Within r2SCAN ΔSCF, an In atom (neighbours O at 2.04, 2.13, 2.13, 2.16 and 2.20 Å; nearest metal Ga at 3.20 Å; 3.71 Å from the defect) at interstitial H (charge +1; as a hydroxyl; nearest metals In at 2.6 Å, In at 2.7 Å, In at 2.8 Å, Ga at 2.9 Å and In at 3.5 Å) in amorphous InGaO_x (In/Ga = 3/1) (remark: not checked against measurements; a learned potential made the glass; without the cell's charged background, about 0.2 eV higher per unit of positive charge) is found to have a core-level In 3d binding-energy shift (relative to its element's mean in the defect-free film) of -0.04 eV. Within LAK ΔSCF on r2SCAN geometries, an In atom (with a share of the trapped electrons; neighbours O at 2.04, 2.15, 2.19 and 2.53 Å; nearest metal Ga at 2.67 Å; 2.87 Å from the defect) at an O vacancy holding one H (charge -1; as H on metal; the missing O was bonded to 3 In and 1 Ga; nearest metals Ga at 1.7 Å, In at 2.4 Å, In at 2.6 Å, In at 2.9 Å and In at 3.4 Å) in amorphous multicomponent oxide with In, Ga and Zn cations in a mole ratio of 3:1:1 (remark: not checked against measurements; a learned potential made the glass; it may ionize in a larger cell; metals trap two of the electrons, and in HSE06 such forms are almost never as stable as charge +1; includes a lasting rearrangement of the glass; without the cell's charged background, about 0.2 eV higher per unit of positive charge) is found to have a core-level In 3d binding-energy shift (relative to its element's mean in the defect-free film) of -0.58 eV. An In atom (neighbours O at 2.06, 2.10, 2.10, 2.14, 2.20 and 2.56 Å; nearest metal Ga at 3.10 Å; 2.64 Å from the defect) at interstitial H (charge +1; as a hydroxyl; nearest metals In at 2.6 Å, In at 2.6 Å, Ga at 2.8 Å, Zn at 3.1 Å and In at 3.1 Å) in amorphous InGaZnO4 with a low mass density of 5.53 g cm⁻³ was studied in LAK ΔSCF on r2SCAN geometries (remark: not checked against measurements; a learned potential made the glass; includes a lasting rearrangement of the glass; without the cell's charged background, about 0.2 eV higher per unit of positive charge), where its core-level In 3d binding-energy shift (relative to its element's mean in the defect-free film) equals -0.30 eV. An In atom (neighbours O at 2.09, 2.23, 2.24, 2.34 and 2.58 Å; H at 1.83 Å; nearest metal In at 3.19 Å; 1.83 Å from the defect) at an O vacancy holding one H (charge -1; as H on metal; the missing O was bonded to 3 In; nearest metals In at 1.4 Å, In at 1.9 Å, In at 2.3 Å, In at 3.1 Å and In at 3.8 Å) in amorphous form of In2O3 was studied in HSE06 ΔSCF on r2SCAN geometries (remark: not checked against measurements; a learned potential made the glass; metals trap two of the electrons, and in HSE06 such forms are almost never as stable as charge +1; without the cell's charged background, about 0.2 eV higher per unit of positive charge), where its core-level In 3d binding-energy shift (relative to its element's mean in the defect-free film) equals 0.16 eV. An In atom (with a share of the trapped electrons; neighbours O at 2.07, 2.21, 2.31 and 2.37 Å; nearest metal In at 2.75 Å; 5.71 Å from the defect) at interstitial H (charge -1; as a hydroxyl; nearest metals In at 2.6 Å, In at 2.7 Å, In at 3.0 Å, Zn at 3.0 Å and In at 3.2 Å) in amorphous multicomponent oxide with In, Ga and Zn cations in a mole ratio of 4:2:3 was studied in LAK ΔSCF on r2SCAN geometries (remark: not checked against measurements; a learned potential made the glass; metals trap two of the electrons, and in HSE06 such forms are almost never as stable as charge +1; without the cell's charged background, about 0.2 eV higher per unit of positive charge), where its core-level In 3d binding-energy shift (relative to its element's mean in the defect-free film) equals -0.23 eV. Within r2SCAN ΔSCF, an In atom (neighbours O at 2.00, 2.10, 2.12 and 2.21 Å; H at 1.96 Å; nearest metal In at 3.05 Å; 1.96 Å from the defect) at an O vacancy holding one H (charge +1; as H on metal; the missing O was bonded to 4 In; nearest metals In at 2.2 Å, In at 2.2 Å, In at 2.3 Å, In at 2.3 Å and In at 3.4 Å) in amorphous In-Ga-Zn oxide (In:Ga:Zn = 10:1:1) (remark: not checked against measurements; a learned potential made the glass; without the cell's charged background, about 0.2 eV higher per unit of positive charge) is found to have a core-level In 3d binding-energy shift (relative to its element's mean in the defect-free film) of 0.22 eV. An In atom (neighbours O at 2.18, 2.19, 2.20, 2.26 and 2.38 Å; H at 1.79 Å; nearest metal Zn at 3.04 Å; 1.79 Å from the defect) at an O vacancy holding one H (charge +1; as H on metal; the missing O was bonded to 3 In; nearest metals In at 2.0 Å, In at 2.3 Å, In at 2.5 Å, Zn at 3.6 Å and In at 3.7 Å) in amorphous multicomponent oxide with In, Ga and Zn cations in a mole ratio of 3:1:2 was studied in LAK ΔSCF on r2SCAN geometries (remark: not checked against measurements; a learned potential made the glass; without the cell's charged background, about 0.2 eV higher per unit of positive charge), where its core-level In 3d binding-energy shift (relative to its element's mean in the defect-free film) equals -0.15 eV. Within LAK ΔSCF on r2SCAN geometries, an In atom (neighbours O at 2.04, 2.07, 2.12, 2.17 and 2.18 Å; nearest metal Zn at 2.98 Å; 2.54 Å from the defect) at interstitial H (charge +1; as a hydroxyl; nearest metals Ga at 2.5 Å, In at 2.5 Å, In at 2.5 Å, Zn at 2.7 Å and In at 3.3 Å) in amorphous multicomponent oxide with In, Ga and Zn cations in a mole ratio of 4:1:1 (remark: not checked against measurements; a learned potential made the glass; without the cell's charged background, about 0.2 eV higher per unit of positive charge) is found to have a core-level In 3d binding-energy shift (relative to its element's mean in the defect-free film) of 0.29 eV.